| compound | symmetry | method | result |
|---|---|---|---|
| C12H20N2O2S | P21 | r2SCAN+rVV10 | energy above hull (E_hull) 127 meV/atom; atomisation energy per atom 4.49 eV per atom; mass density 1.27 g cm⁻³ |
| LaZn3Al | Cmme | r²SCAN | Vzz at the La nucleus 6.22 ×10²¹ V/m²; EFG asymmetry parameter η at the La site 0.02; absolute value of eQV_zz/h at the lanthanum nucleus 31.0 MHz; highest-frequency La NQR line 6.63 MHz; Vzz at the Al nucleus -1.94 ×10²¹ V/m²; EFG asymmetry parameter η at the Al site 0.02 |
| Sr2Ag2Sn3 | C2/m | r²SCAN | Fermi-level DOS projected onto Sr 4d orbitals (per eV per Sr atom) 0.50; Fermi-level DOS projected onto Ag 4d orbitals (per eV per Ag atom) 0.064; Fermi-level DOS projected onto Sn 5s orbitals (per eV per Sn atom) 0.067; Fermi-level DOS projected onto Sn 5p orbitals (per eV per Sn atom) 0.54 |
| La8RhAl2 | Immm | r²SCAN | unscreened Drude plasma energy 2.55 eV; minimum Drude plasma frequency over polarization directions 2.42 eV; energy of the lowest-lying plasmon 10.59 eV; plasmonic figure of merit −ε′/ε″ at 633 nm 0.37; opaque-surface solar absorptance α_sol 35 %; T_vis of a 10 nm film 21 % |
| double perovskite LiSr2ReO6 | Fm-3m | r²SCAN | K0 105 GPa |
| vaterite-type YBO3 | C2/c | r²SCAN | C11 273 GPa; C12 98.5 GPa; C13 128 GPa; C22 271 GPa; C23 131 GPa; C33 342 GPa |
| Sc3IrGa3Si2 | P-62m | r²SCAN | unscreened Drude plasma energy 2.95 eV; minimum Drude plasma frequency over polarization directions 2.88 eV; energy of the lowest-lying plasmon 15.78 eV; opaque-surface solar absorptance α_sol 51 %; T_vis of a 10 nm film 22 %; hyperbolic window width 0.00 eV |
| Mn2AsPO7 | Cm | r2SCAN+U | energy separation to the next valence band of the same spin 0.00 eV |
| La2NiPt3As4 | P-4m2 | r²SCAN | interband contribution to ε2 at 0.5 eV 46; interband contribution to ε2 at 0.75 eV 48; interband contribution to ε2 at 1 eV 32; interband contribution to ε2 at 1.25 eV 18; interband contribution to ε2 at 1.5 eV 16; interband contribution to ε2 at 2 eV 15 |
| KTlHg2Cl8 | P-1 | r2SCAN+rVV10 | enthalpy of formation -1.09 eV per atom |
| MgHfNi2Bi2 | I-42d | r²SCAN | Vzz at the Mg nucleus 0.066 ×10²¹ V/m²; EFG asymmetry parameter η at the Mg site 0.00; absolute value of eQV_zz/h at the magnesium nucleus 0.318 MHz; highest-frequency Mg NQR line 0.095 MHz; Vzz at the Hf nucleus -1.09 ×10²¹ V/m²; EFG asymmetry parameter η at the Hf site 0.00 |
| Sr3Pd4Bi4 | Immm | r2SCAN+rVV10 | ratio of absorption cross-section to particle volume for a small sphere suspended in water at wavelengths of 400 to 700 nm 21 μm²/μm³; ratio of absorption cross-section to particle volume for a small sphere suspended in water at wavelengths of 700 to 1350 nm 9.6 μm²/μm³ |
| CsRbAs2P | Fmmm | r2SCAN+rVV10 | atomic volume 35.6 Å³/atom |
| HfRuGa | P-62m | r²SCAN | 4p-projected electron count per Ga site in the occupied bands 2.2; barycentre of the filled part of the Ga 4p band referenced to the Fermi energy -3.05 eV |
| CuSbBO5 | C2/c | r2SCAN+U | largest sphere-integrated spin magnetic moment 0.69 μB |
| C12H12F4O8Zn | P-1 | r2SCAN+rVV10 | hole eff. mass (3° from a) 13 m₀ |
| U3Co3Sb4 | I-43d | r²SCAN | electronic density of states N(EF) with SO coupling 0.53 per eV per atom |
| WFeSi | Pnma | r²SCAN | largest sphere-integrated spin magnetic moment 2.08 μB; avg. spin splitting (VBM − 1 eV to VBM) 0.078 eV; avg. spin splitting (CBM to CBM + 1 eV) 0.051 eV; maximum spin polarisation of the current 11 %; stabilization energy of the best altermagnetic state over the best competing magnetic state 9.2 meV per magnetic atom |
| La2NiIr3Sb4 | P-4m2 | r²SCAN | resistivity–mean free path product along the worst axis 32.7 ×10⁻¹⁶ Ω m² |
| Nb2S2IBr | Imm2 | r2SCAN+rVV10 shifted to the HSE06 gap | theoretical offset of the absorption onset above the band gap 0.00 eV; photon energy hν at the 10 per micron onset of direct absorption 1.45 eV; ideal solar conversion efficiency of a 0.5 micron thick PV cell without phonon-assisted absorption 28.8 % |
| TiPt | Pnma | r²SCAN | Vzz at the Ti nucleus -3.42 ×10²¹ V/m²; EFG asymmetry parameter η at the Ti site 0.96; absolute value of eQV_zz/h at the titanium nucleus 20.4 MHz; highest-frequency Ti NQR line 3.94 MHz |
| Sc7C2Sb3 | Cmmm | r²SCAN | largest sphere-integrated spin magnetic moment 0.28 μB |
| Li2SiSe3 | Cmc21 | r²SCAN | Vzz at the Li nucleus 0.062 ×10²¹ V/m²; EFG asymmetry parameter η at the Li site 0.35; absolute value of eQV_zz/h at the lithium nucleus 0.060 MHz; highest-frequency Li NQR line 0.031 MHz; Vzz at the Si nucleus -3.33 ×10²¹ V/m²; EFG asymmetry parameter η at the Si site 0.73 |
| Sr4AgN | P21/c | r²SCAN | resistivity–mean free path product along the worst axis 48.1 ×10⁻¹⁶ Ω m² |